Simulation summary

| formula | symmetry | case | functional | remark | result |
|---|---|---|---|---|---|
| MoSiGe | P3_212 | pressure: 6 GPa | HISS | - | calculated smallest direct gap 1.213 eV |
| MnNbPt2 | P4/mmm | - | r2SCAN+rVV10 | - | volume per atom 15 Å³/atom |
| TaNbN | P-3m1 | - | r2SCAN | - | formation enthalpy -0.9 eV atom⁻¹ |
| Pt3TeSSe4 | P3m1 | +1% biaxial strain parallel to (0001) | rVV10 | - | softest optical mode frequency at q = 0 (negative if unstable) 29.28 cm^-1 |
| SrCaZnGa | Amm2 | - | PET-OMat-S (machine-learned potential) | doubtful: it relaxed to a cell whose proportions differ from the given one's by over 8% | GH 13.05 GPa; Young's modulus (Voigt–Reuss–Hill average) 33.64 GPa; ν (Hill average) 0.289; polycrystalline P-wave velocity 3.434 km s⁻¹; vt (polycrystal) 1.872 km s⁻¹; Debye characteristic temperature from elastic data 201.7 K |
| CuS | P6_3mc | - | r2SCAN | - | softest optical mode frequency at q = 0 (negative if unstable) 25.40 cm^-1 |
| CsRbSn2O3 | R-3m | pressure: 4.5 GPa | WC | - | calculated energy gap 0.6 eV |
| TaPt3Zn2 | P4/mmm | using the VPt3Zn2 cell parameters | r2SCAN | - | average distance from each atom to its closest neighbor 2.658 angstrom; average distance from the Ta site to its 12 nearest neighbors 2.779 angstrom |
| YCoP2 | I-4m2 | - | HSE06 | - | formation enthalpy -0.9 eV atom⁻¹ |
| W2ReS5Te | Cm | - | rVV10 | - | near-Fermi-level density of states (DOS, window half-width ≈ 0.2 eV) 0.573 states/eV per atom |
| Y2In2AlN5 | R-3m | +1.5% [0001]/[11-20] shear strain | HISS | - | calculated smallest direct gap 3.324 eV |
| YTaAs | I4/mmm | +2.25% biaxial strain parallel to (001) | HSE06 | doubtful: the k-mesh, or the interpolation on it, may be too coarse | near-Fermi-level density of states (DOS, window half-width ≈ 0.2 eV) 0.509 states/eV per atom |
| WGe2 | I4/mmm | -0.75% uniaxial strain along [100] | PBEsol | - | softest optical mode frequency at q = 0 (negative if unstable) 173.1 cm^-1 |
| ordered InP0.2As0.6Sb0.2 | R3m | - | vdW-DF3-opt2 | - | formation enthalpy -0.1 eV atom⁻¹ |
| YPd2In | P63/mmc | at 9 GPa | CHGNet 0.3.0 (machine-learned potential) | - | softest optical mode frequency at q = 0 (negative if unstable) 41.18 cm^-1 |
| Mg2Ga2Se5 | P-3m1 | - | LDA | - | calculated smallest direct gap 0.303 eV |